Computed values

atomic H adsorbed on Ru(0001) precovered with 1.3 chd per nm² (1.59 nm² cell, chd: 1,3-cyclohexadiene) was studied in rev-vdW-DF2 (remark: the search may have missed a lower arrangement of the layer), where its shortest bond from adsorbate H to surface Ru equals 1.90 Å.